An F atom (bonded to Mo; one of 2 alike) of intact adsorbed MoF6 on hydroxylated monoclinic HfO2(-111), with 2.3 terminal OH, 2.3 bridging OH and 2.3 H2O per nm² (coverage 0.76 per nm²) was studied in r2SCAN+rVV10 (remark: a bond of the surface opens), where its F-Mo bond distance equals 1.86 angstrom and its vertical distance above the highest heavy atom of the adsorbate-free surface equals 1.9 angstrom.